{"compound": "Sr2Rh4Sn3Sb", "space_group": "#115", "method": "r2SCAN", "remark": "metallic, and in good metals electrons carry most of the heat", "Pugh's ductility index (B/G)": 3.22, "P-wave velocity VP [km s⁻¹]": 4.22, "shear wave velocity [km s⁻¹]": 1.97, "average sound velocity [km s⁻¹]": 2.22, "characteristic Debye temperature Θ [K]": 236, "minimum lattice thermal conductivity [W/m·K]": 0.58}
{"compound": "TbBi2O4I", "space_group": "#123", "method": "r2SCAN", "Pugh's ductility index (B/G)": 1.76, "P-wave velocity VP [km s⁻¹]": 3.87, "shear wave velocity [km s⁻¹]": 2.20, "average sound velocity [km s⁻¹]": 2.44, "characteristic Debye temperature Θ [K]": 275, "minimum lattice thermal conductivity [W/m·K]": 0.66}
{"compound": "NaY(PO4)F", "space_group": "#12", "method": "r2SCAN", "Pugh's ductility index (B/G)": 2.24, "P-wave velocity VP [km s⁻¹]": 6.83, "shear wave velocity [km s⁻¹]": 3.61, "average sound velocity [km s⁻¹]": 4.04, "characteristic Debye temperature Θ [K]": 525, "minimum lattice thermal conductivity [W/m·K]": 1.5}
{"compound": "HfRu5Al4", "space_group": "P4/mmm", "method": "r2SCAN", "remark": "metallic, and in good metals electrons carry most of the heat", "Pugh's ductility index (B/G)": 2.02, "P-wave velocity VP [km s⁻¹]": 6.19, "shear wave velocity [km s⁻¹]": 3.38, "average sound velocity [km s⁻¹]": 3.77, "characteristic Debye temperature Θ [K]": 465, "minimum lattice thermal conductivity [W/m·K]": 1.2}
{"compound": "Nb12InSb3", "space_group": "#47", "method": "r2SCAN", "remark": "metallic, and in good metals electrons carry most of the heat", "Pugh's ductility index (B/G)": 2.75, "P-wave velocity VP [km s⁻¹]": 5.38, "shear wave velocity [km s⁻¹]": 2.66, "average sound velocity [km s⁻¹]": 2.99, "characteristic Debye temperature Θ [K]": 337, "minimum lattice thermal conductivity [W/m·K]": 0.85}
{"compound": "Tl2SnF6", "space_group": "P-3m1", "method": "r2SCAN", "Pugh's ductility index (B/G)": 2.84, "P-wave velocity VP [km s⁻¹]": 2.63, "shear wave velocity [km s⁻¹]": 1.29, "average sound velocity [km s⁻¹]": 1.45, "characteristic Debye temperature Θ [K]": 168, "minimum lattice thermal conductivity [W/m·K]": 0.44}
{"compound": "Sn3(P2O7)2", "space_group": "#2", "method": "r2SCAN+rVV10", "Pugh's ductility index (B/G)": 1.51, "P-wave velocity VP [km s⁻¹]": 4.90, "shear wave velocity [km s⁻¹]": 2.90, "average sound velocity [km s⁻¹]": 3.22, "characteristic Debye temperature Θ [K]": 387, "minimum lattice thermal conductivity [W/m·K]": 0.97}
{"compound": "C14H18Br2I2N2", "space_group": "#2", "method": "r2SCAN+rVV10", "Pugh's ductility index (B/G)": 2.10, "P-wave velocity VP [km s⁻¹]": 2.68, "shear wave velocity [km s⁻¹]": 1.45, "average sound velocity [km s⁻¹]": 1.62, "characteristic Debye temperature Θ [K]": 211, "minimum lattice thermal conductivity [W/m·K]": 0.60}
{"compound": "EuBrCl", "space_group": "#62", "method": "r2SCAN+rVV10", "Pugh's ductility index (B/G)": 2.11, "P-wave velocity VP [km s⁻¹]": 3.53, "shear wave velocity [km s⁻¹]": 1.90, "average sound velocity [km s⁻¹]": 2.13, "characteristic Debye temperature Θ [K]": 213, "minimum lattice thermal conductivity [W/m·K]": 0.46}
{"compound": "Tl3I2Br", "space_group": "Immm", "method": "r2SCAN+rVV10", "Pugh's ductility index (B/G)": 3.01, "P-wave velocity VP [km s⁻¹]": 2.06, "shear wave velocity [km s⁻¹]": 0.99, "average sound velocity [km s⁻¹]": 1.11, "characteristic Debye temperature Θ [K]": 97, "minimum lattice thermal conductivity [W/m·K]": 0.19}
{"compound": "EuIn2", "space_group": "#194", "method": "r2SCAN", "remark": "metallic, and in good metals electrons carry most of the heat", "Pugh's ductility index (B/G)": 1.28, "P-wave velocity VP [km s⁻¹]": 3.47, "shear wave velocity [km s⁻¹]": 2.15, "average sound velocity [km s⁻¹]": 2.37, "characteristic Debye temperature Θ [K]": 232, "minimum lattice thermal conductivity [W/m·K]": 0.47}
{"compound": "CaYNi4Sn2", "space_group": "#187", "method": "r2SCAN", "remark": "metallic, and in good metals electrons carry most of the heat", "Pugh's ductility index (B/G)": 1.69, "P-wave velocity VP [km s⁻¹]": 4.19, "shear wave velocity [km s⁻¹]": 2.41, "average sound velocity [km s⁻¹]": 2.68, "characteristic Debye temperature Θ [K]": 301, "minimum lattice thermal conductivity [W/m·K]": 0.72}